compound, system, theory, remark, result
"non-crystalline SiO2 with F, in reconstructed form", "one impact of a neutral 50 eV Ar atom, incident along the normal, on a line that passes 0.56 Å from F 1.4 Å below the top and 0.92 Å from Si 2.3 Å below the top, slab at 0 K", r2SCAN molecular dynamics, "the slab is thin for this impact; one trajectory, not a mean; a learned potential made the glass", "residual kinetic energy of the retained atoms when the run ends at 290 fs 9.37 eV; ΔE_pot(t_end = 290 fs) 18.19 eV; energy transferred to the surrounding solid, modelled by damping, over the full 290 fs trajectory 22.43 eV"
bare monoclinic HfO2(-111), "one impact of a neutral 25 eV C atom, incident along the normal, on a line that passes 0.80 Å from O 1.2 Å below the top and 1.59 Å from Hf 1.2 Å below the top, slab at 0 K", r2SCAN molecular dynamics, "the total energy wasn't well conserved; one trajectory, not a mean", "residual kinetic energy of the retained atoms when the run ends at 232 fs 10.47 eV; ΔE_pot(t_end = 232 fs) 10.43 eV; energy transferred to the surrounding solid, modelled by damping, over the full 232 fs trajectory 4.63 eV"
mixed H/F-terminated Si(111) obtained by exchanging 7.8 H per nm² for F on the fully H-capped top Si atoms, "one impact of a neutral 25 eV Ar atom, incident along the normal, on a line that passes 1.72 Å from F 1.6 Å above the top and 1.72 Å from Si at the top, slab at 0 K", r2SCAN molecular dynamics, "the slab is thin for this impact; one trajectory, not a mean", "residual kinetic energy of the retained atoms when the run ends at 413 fs 4.30 eV; ΔE_pot(t_end = 413 fs) 13.36 eV; energy transferred to the surrounding solid, modelled by damping, over the full 413 fs trajectory 5.95 eV"